1. gas-phase reaction NH2Br → NHBr + H: a collision-limit estimate on ωB97M-V//PBE0-D3(BJ) (remark: not checked against measurements) log₁₀ of the upper-bound high-pressure-limit rate coefficient in s⁻¹ at 200 °C -26.6, log₁₀ of the upper-bound high-pressure-limit rate coefficient in s⁻¹ at 300 °C -19.0, log₁₀ of the upper-bound high-pressure-limit rate coefficient in s⁻¹ at 400 °C -13.7
2. gas-phase reaction AlCl2(StBu) → AlCl2 + StBu: a collision-limit estimate on CCSD(T)//PBE0-D3(BJ) (remark: not checked against measurements) log₁₀ of the upper-bound high-pressure-limit rate coefficient in s⁻¹ at 200 °C -21.6, log₁₀ of the upper-bound high-pressure-limit rate coefficient in s⁻¹ at 300 °C -14.4, log₁₀ of the upper-bound high-pressure-limit rate coefficient in s⁻¹ at 400 °C -9.4
3. gas-phase reaction SiF4(NH2Me) → SiF4 + MeNH2: a collision-limit estimate on ωB97M(2)//PBE0-D3(BJ) (remark: not checked against measurements) log₁₀ of the upper-bound high-pressure-limit rate coefficient in s⁻¹ at 200 °C 12.6
4. gas-phase reaction Nb(O)Et3 → Nb(O)Et2 + Et: a collision-limit estimate on CCSD(T)//PBE0-D3(BJ) (remark: not checked against measurements) log₁₀ of the upper-bound high-pressure-limit rate coefficient in s⁻¹ at 200 °C -10.4, log₁₀ of the upper-bound high-pressure-limit rate coefficient in s⁻¹ at 300 °C -5.4, log₁₀ of the upper-bound high-pressure-limit rate coefficient in s⁻¹ at 400 °C -1.8
5. gas-phase reaction Ta(NEt)I3 → Ta(NEt)I2 + I: a collision-limit estimate on ωB97M(2)//PBE0-D3(BJ) (remark: not checked against measurements) log₁₀ of the upper-bound high-pressure-limit rate coefficient in s⁻¹ at 200 °C -19.9, log₁₀ of the upper-bound high-pressure-limit rate coefficient in s⁻¹ at 300 °C -13.3, log₁₀ of the upper-bound high-pressure-limit rate coefficient in s⁻¹ at 400 °C -8.6
6. gas-phase reaction Sc(NH2)3 → Sc(NH2)2 + NH2: a collision-limit estimate on PBE0-D3(BJ) (remark: not checked against measurements) log₁₀ of the upper-bound high-pressure-limit rate coefficient in s⁻¹ at 200 °C -26.9, log₁₀ of the upper-bound high-pressure-limit rate coefficient in s⁻¹ at 300 °C -19.0, log₁₀ of the upper-bound high-pressure-limit rate coefficient in s⁻¹ at 400 °C -13.5
7. gas-phase reaction SrCl2 → SrCl + Cl: a collision-limit estimate on r²SCAN-D4//PBE0-D3(BJ) (remark: not checked against measurements) log₁₀ of the upper-bound high-pressure-limit rate coefficient in s⁻¹ at 200 °C -36.9, log₁₀ of the upper-bound high-pressure-limit rate coefficient in s⁻¹ at 300 °C -27.7, log₁₀ of the upper-bound high-pressure-limit rate coefficient in s⁻¹ at 400 °C -21.3
8. gas-phase reaction Si(NMe2)3(NC4H8) → Si(NMe2)3 + NC4H8, NC4H8: pyrrolidino: a collision-limit estimate on r²SCAN-D4//PBE0-D3(BJ) (remark: not checked against measurements) log₁₀ of the upper-bound high-pressure-limit rate coefficient in s⁻¹ at 200 °C -19.4, log₁₀ of the upper-bound high-pressure-limit rate coefficient in s⁻¹ at 300 °C -12.4, log₁₀ of the upper-bound high-pressure-limit rate coefficient in s⁻¹ at 400 °C -7.4
9. gas-phase reaction Si(NMe2)3(SH) → Si(NMe2)3 + SH: a collision-limit estimate on ωB97M(2)//PBE0-D3(BJ) (remark: not checked against measurements) log₁₀ of the upper-bound high-pressure-limit rate coefficient in s⁻¹ at 200 °C -25.9, log₁₀ of the upper-bound high-pressure-limit rate coefficient in s⁻¹ at 300 °C -18.1, log₁₀ of the upper-bound high-pressure-limit rate coefficient in s⁻¹ at 400 °C -12.7
10. gas-phase reaction Cu(hfac)(SMe2) → Cu(hfac) + Me2S, hfac: hexafluoroacetylacetonato: a collision-limit estimate on PBE0-D3(BJ) (remark: not checked against measurements) log₁₀ of the upper-bound high-pressure-limit rate coefficient in s⁻¹ at 200 °C 1.5, log₁₀ of the upper-bound high-pressure-limit rate coefficient in s⁻¹ at 300 °C 4.4, log₁₀ of the upper-bound high-pressure-limit rate coefficient in s⁻¹ at 400 °C 6.4
11. gas-phase reaction MoF3(OH)2 → MoF2(OH)2 + F: a collision-limit estimate on CCSD(T)//PBE0-D3(BJ) (remark: not checked against measurements) log₁₀ of the upper-bound high-pressure-limit rate coefficient in s⁻¹ at 200 °C -29.0, log₁₀ of the upper-bound high-pressure-limit rate coefficient in s⁻¹ at 300 °C -20.8, log₁₀ of the upper-bound high-pressure-limit rate coefficient in s⁻¹ at 400 °C -15.1
12. gas-phase reaction ZrI(OMe)3 → Zr(OMe)3 + I: a collision-limit estimate on ωB97M-V//PBE0-D3(BJ) (remark: not checked against measurements) log₁₀ of the upper-bound high-pressure-limit rate coefficient in s⁻¹ at 200 °C -20.9, log₁₀ of the upper-bound high-pressure-limit rate coefficient in s⁻¹ at 300 °C -14.2, log₁₀ of the upper-bound high-pressure-limit rate coefficient in s⁻¹ at 400 °C -9.4
13. gas-phase reaction CH2Br2 → CH2Br + Br: a collision-limit estimate on r²SCAN-D4//PBE0-D3(BJ) (remark: not checked against measurements) log₁₀ of the upper-bound high-pressure-limit rate coefficient in s⁻¹ at 200 °C -11.1, log₁₀ of the upper-bound high-pressure-limit rate coefficient in s⁻¹ at 300 °C -6.1, log₁₀ of the upper-bound high-pressure-limit rate coefficient in s⁻¹ at 400 °C -2.6
14. gas-phase reaction AlMe2(NHMe) → AlMe2 + NHMe: a collision-limit estimate on CCSD(T)//PBE0-D3(BJ) (remark: not checked against measurements) log₁₀ of the upper-bound high-pressure-limit rate coefficient in s⁻¹ at 200 °C -28.5, log₁₀ of the upper-bound high-pressure-limit rate coefficient in s⁻¹ at 300 °C -20.3, log₁₀ of the upper-bound high-pressure-limit rate coefficient in s⁻¹ at 400 °C -14.5
15. gas-phase reaction TiPhCl3 → TiCl3 + Ph: a collision-limit estimate on r²SCAN-D4//PBE0-D3(BJ) (remark: not checked against measurements) log₁₀ of the upper-bound high-pressure-limit rate coefficient in s⁻¹ at 200 °C -10.1, log₁₀ of the upper-bound high-pressure-limit rate coefficient in s⁻¹ at 300 °C -5.1, log₁₀ of the upper-bound high-pressure-limit rate coefficient in s⁻¹ at 400 °C -1.5
16. gas-phase reaction Mo(acac)3 → Mo(acac)2 + acac, acac: acetylacetonato: a collision-limit estimate on r²SCAN-D4//PBE0-D3(BJ) (remark: not checked against measurements) log₁₀ of the upper-bound high-pressure-limit rate coefficient in s⁻¹ at 200 °C -23.1, log₁₀ of the upper-bound high-pressure-limit rate coefficient in s⁻¹ at 300 °C -15.3, log₁₀ of the upper-bound high-pressure-limit rate coefficient in s⁻¹ at 400 °C -9.9
17. gas-phase reaction Pd(guan)2 → Pd(guan) + guan, guan: N,N'-diisopropyl-2-dimethylamidoguanidinato: a collision-limit estimate on ωB97M(2)//PBE0-D3(BJ) (remark: not checked against measurements) log₁₀ of the upper-bound high-pressure-limit rate coefficient in s⁻¹ at 200 °C -17.3, log₁₀ of the upper-bound high-pressure-limit rate coefficient in s⁻¹ at 300 °C -10.4, log₁₀ of the upper-bound high-pressure-limit rate coefficient in s⁻¹ at 400 °C -5.5
18. gas-phase reaction Co(CO)2(NO)(SMe2) → Co(CO)(NO)(SMe2) + CO: a collision-limit estimate on ωB97M-V//PBE0-D3(BJ) (remark: not checked against measurements; the functionals disagree widely; spin-contaminated) log₁₀ of the upper-bound high-pressure-limit rate coefficient in s⁻¹ at 200 °C 6.4, log₁₀ of the upper-bound high-pressure-limit rate coefficient in s⁻¹ at 300 °C 8.4, log₁₀ of the upper-bound high-pressure-limit rate coefficient in s⁻¹ at 400 °C 9.9
19. gas-phase reaction Sc(OiPr)3 → Sc(OiPr)2 + OiPr: a collision-limit estimate on ωB97M(2)//PBE0-D3(BJ) (remark: not checked against measurements) log₁₀ of the upper-bound high-pressure-limit rate coefficient in s⁻¹ at 200 °C -33.9, log₁₀ of the upper-bound high-pressure-limit rate coefficient in s⁻¹ at 300 °C -24.7, log₁₀ of the upper-bound high-pressure-limit rate coefficient in s⁻¹ at 400 °C -18.2
20. the gas-phase reaction GaH2(hmds) → GaH2 + hmds, hmds: bis(trimethylsilyl)amido: a collision-limit estimate on r²SCAN-D4//PBE0-D3(BJ) (remark: not checked against measurements) log₁₀ of the upper-bound high-pressure-limit rate coefficient in s⁻¹ at 200 °C -22.4, log₁₀ of the upper-bound high-pressure-limit rate coefficient in s⁻¹ at 300 °C -15.2, log₁₀ of the upper-bound high-pressure-limit rate coefficient in s⁻¹ at 400 °C -10.2
21. gas-phase reaction S(OEt)2 → S(OEt) + OEt: a collision-limit estimate on ωB97M-V//PBE0-D3(BJ) (remark: not checked against measurements) log₁₀ of the upper-bound high-pressure-limit rate coefficient in s⁻¹ at 200 °C -8.8, log₁₀ of the upper-bound high-pressure-limit rate coefficient in s⁻¹ at 300 °C -3.7, log₁₀ of the upper-bound high-pressure-limit rate coefficient in s⁻¹ at 400 °C -0.1
22. the gas-phase reaction SiH3(OH) → SiH2(OH) + H: a collision-limit estimate on PBE0-D3(BJ) (remark: not checked against measurements) log₁₀ of the upper-bound high-pressure-limit rate coefficient in s⁻¹ at 200 °C -23.5, log₁₀ of the upper-bound high-pressure-limit rate coefficient in s⁻¹ at 300 °C -16.4, log₁₀ of the upper-bound high-pressure-limit rate coefficient in s⁻¹ at 400 °C -11.5
23. gas-phase reaction [Cd(NEt2)2]2 → 2 Cd(NEt2)2: a collision-limit estimate on r²SCAN-D4//PBE0-D3(BJ) (remark: not checked against measurements) log₁₀ of the upper-bound high-pressure-limit rate coefficient in s⁻¹ at 200 °C 7.2, log₁₀ of the upper-bound high-pressure-limit rate coefficient in s⁻¹ at 300 °C 9.6, log₁₀ of the upper-bound high-pressure-limit rate coefficient in s⁻¹ at 400 °C 11.3
24. the gas-phase reaction Rh(allyl)(CO)2 → Rh(allyl)(CO) + CO: a collision-limit estimate on ωB97M-V//PBE0-D3(BJ) (remark: not checked against measurements) log₁₀ of the upper-bound high-pressure-limit rate coefficient in s⁻¹ at 200 °C -1.3, log₁₀ of the upper-bound high-pressure-limit rate coefficient in s⁻¹ at 300 °C 2.1, log₁₀ of the upper-bound high-pressure-limit rate coefficient in s⁻¹ at 400 °C 4.5